DFT results

GaMe3 adsorbed on bare anatase TiO2(001), non-dissociative adsorption, θ = 0.78 nm⁻² by r2SCAN+rVV10 (remark: partly dissociated, with a bond stretched by over 18%; the real surface's reconstruction is left out; the surface is metastable, as it has a lower form; a bond of the surface opens) => shortest C-Ti bond length between adsorbate and surface 2.15 Å, shortest Ga-O bond length between adsorbate and surface 1.88 Å, largest Δr(Ga–C) upon adsorption 0.412 Å
magnesocene adsorbed on clean Ti(0001), non-dissociative adsorption, θ = 0.84 nm⁻² by vdW-DF2 (remark: at best metastable, as a reacted form is lower in r2SCAN+rVV10) => shortest C-Ti bond length between adsorbate and surface 2.13 Å